compound; space group; system; theory; remark; result
wurtzite AlN co-doped with Mg (8.33% of cation sites) and Hf (8.33% of cation sites); -; zero pressure, one Al40Mg4Hf4N48 SQS; DFT (r2SCAN); the same calculation in HSE06 missed its lab check; theoretical energy band gap (counting any defect levels) 3.18 eV
(111) surface of silicon with one H atop every top-layer Si atom; -; etch step (*Si)SiHF2 → *SiH + SiF2(g) (SiF2 leaving), 1.15 nm^2 surface supercell; RPBE//r²SCAN+rVV10; not checked against measurements; reaction energy excluding product desorption 1.27 eV
(111)-oriented CoSi2 with a bare surface ending in the atomic planes Si, Co, Si; -; "surface Si atom (bonded to 3 Co and 2 Si, and to Cl and Hf of the adsorbate; 0.1 Å below the adsorbate-free surface's top heavy atom; one of 2 alike) beside reacted HfCl4 (split into Cl3Hf (on Co and Si) and Cl (on Co and Si)), θ = 0.91 nm⁻²"; r²SCAN+rVV10; other products may be lower; "d_min(Si–Co) 2.23 Å; maximum Si–Co bond length 2.27 Å; min. Si-Si bond distance 2.53 Å; maximum Si–Si bond length 2.55 Å; Si(surface)-Cl(adsorbate) bond distance 2.34 Å; Si(surface)-Hf(adsorbate) bond distance 2.80 Å"
3C-SiC; -; boron on the carbon site, 3C polytype, charge 0, spin 1/2, about C1 symmetry, nucleus: Si with 3 C at 1.88 to 1.91 Å and 1 B at 1.93 Å, 1.93 Å from the atom with the most spin; PBEsol on HSE06 geometries; -; atomic spin population (Voronoi partitioning) 0.016 electrons
first intermediate in the aqueous cleavage of the Ge-O bond of Ge(OH)2F-OGe(OH)3 (a cluster model of GeO2) by acid hydrolysis with H3O⁺; -; "3 further explicit waters, etchant at 1 mol/L, associative path; at this point: adduct"; ωB97M-V/SMD//B3LYP-D4; -; "Ge-O Wiberg bond order (bond to the leaving group) 0.71; central Ge atomic charge (IAO) 1.80 e; IAO partial charge of the leaving oxygen atom -0.93 e"
Cu self-diffusion along the coincidence interface of Cu(111) with N-terminated TiN(111); -; 4:3 coincidence cell, rotation angle 30°, TiN strained by -2.4% and -2.4%; DFT (PBEsol); "the same calculation in r2SCAN missed its lab check; an idealized interface; may depend on the cell's width"; "[-101] diffusion activation energy, migration plus any defect formation 1.02 eV; [1-21] diffusion activation energy, migration plus any defect formation 1.02 eV; change in diffusion activation energy from bulk to boundary (direction of lowest activation energy) -1.05 eV"
α-quartz SiO2; P3221, No. 154; vanadium on the silicon site, charge -1, spin 1, about C2 symmetry, nucleus: Si with 4 O at 1.58 to 1.63 Å, 3.16 Å from the atom with the most spin, mean of 2 alike, the lower in isotropic coupling's size of 2 such; PBEsol on HSE06 geometries; -; atomic spin population (Voronoi partitioning) 0.006 electrons
hexagonal GaN; -; arsenic on the nitrogen site, charge +1, spin 1/2, about C1 symmetry, nucleus: Ga with 3 N at 1.91 to 1.93 Å and 1 As at 2.31 Å, 2.31 Å from the atom with the most spin; PBEsol on HSE06 geometries; -; "e²qQ/h for ⁶⁹Ga 22.4 MHz; atomic spin population (Voronoi partitioning) 0.024 electrons"